Simulation summary

Task: estimate the PBEsol on rescaled r2SCAN geometries result for Ar bound to a monovacancy in iridium in No. 225 (exposed to Ar at a partial pressure of 1 bar, vacancy population equilibrated, in the absence of compound formation) (remark: not checked against measurements).
Answer: log10 of the equilibrium concentration of dissolved Ar in atoms per host atom at 100 °C -118.0, log10 of the equilibrium concentration of dissolved Ar in atoms per host atom at 400 °C -68.3 and log10 of the equilibrium concentration of dissolved Ar in atoms per host atom at 800 °C -45.3